DFT results

crystal	functional	remark	Γ_hop per path in the second easiest direction at 25 °C [s⁻¹]	Γ_hop per path in the second easiest direction at 100 °C [s⁻¹]	Γ_hop per path in the second easiest direction at 250 °C [s⁻¹]	Γ_hop per path in the second easiest direction at 400 °C [s⁻¹]
P monomer on W(211)	transition-state theory on r2SCAN+rVV10 with PBEsol's prefactor	this method missed its lab check on barriers; the program warned about an electronic state; the slab's magnetism may be an artefact	1.4e-07	0.0012	34	10000
lone Cr ad-atom directly on GaN(10-10), with no layer in between	transition-state theory on PBEsol with r2SCAN+rVV10's prefactor	the same calculation in r2SCAN+rVV10 missed its lab check on barriers; the adatom is metastable, as it's lower once it enters or rearranges the surface; assumes that the spin changes freely along the path	7e-11	3.1e-06	0.60	510